formula; symmetry; case; method; remark; result
low quartz (O2Si); -; defect pair of an As substitutional on Si and a C substitutional on O, charge 0, spin 1/2, about C1 symmetry, nucleus: O with 1 Si at 1.61 Å and 1 As at 1.79 Å, 2.67 Å from the atom with the most spin; r2SCAN on HSE06 geometries; in a test radical the isotropic part was over 25% off the all-electron value; "¹⁷O Fermi contact term -14.5 MHz; ¹⁷O dipolar hyperfine coupling T (A∥ = a_iso + 2T) -3.57 MHz"
monoclinic O2Zr; P2_1/c, monoclinic; defect pair of a vacancy on the O sublattice and a vacancy on the O sublattice, charge +1, spin 1/2, on the O site with 4 Zr at a mean 2.21 Å and the O site with 3 Zr at a mean 2.09 Å, about C1 symmetry, nucleus: O with 4 Zr at 2.12 to 2.34 Å, 4.43 Å from the atom with the most spin; PBEsol on HSE06 geometries; -; "¹⁷O Fermi contact term -5.08 MHz; ¹⁷O dipolar hyperfine coupling T (A∥ = a_iso + 2T) -3.72 MHz; quadrupolar coupling constant χ of oxygen-17 0.53 MHz; ∫(ρ↑ − ρ↓) dV over the atom's Voronoi cell 0.063 electrons"
theta-Al2O3; -; vacancy on the O sublattice, charge +1, spin 1/2, on the O site with 3 Al at a mean 1.83 Å, about Cs symmetry, nucleus: O with 4 Al at 1.77 to 1.99 Å, 1.77 Å from the atom with the most spin; r2SCAN on HSE06 geometries; "this charge is never the stable one; in a test radical the isotropic part was over 25% off the all-electron value"; "¹⁷O Fermi contact term -15.0 MHz; ¹⁷O dipolar hyperfine coupling T (A∥ = a_iso + 2T) -3.04 MHz"
monoclinic HfO2; P2_1/c, monoclinic; In substitutional on Hf, charge +1, spin 1, about C1 symmetry, nucleus: O with 3 Hf at 2.04 to 2.16 Å, 2.65 Å from the atom with the most spin; HSE06; a lower, rearranged state exists; "¹⁷O Fermi contact term -6.96 MHz; ¹⁷O dipolar hyperfine coupling T (A∥ = a_iso + 2T) -7.34 MHz; quadrupolar coupling constant χ of oxygen-17 -1.61 MHz; η 0.55; ∫(ρ↑ − ρ↓) dV over the atom's Voronoi cell 0.085 electrons; local s-channel spin population (PAW-sphere projection) 0.002 electrons"